Calculated properties

PBEsol run on InN (F-43m), (110) surface, 10.6 Å film finished: ionization potential = 5.25 eV
PBE+D3(BJ) run on In2BAs3 (P3m1), (11-20) surface, 4.1 Å film finished: ionization potential = 5.28 eV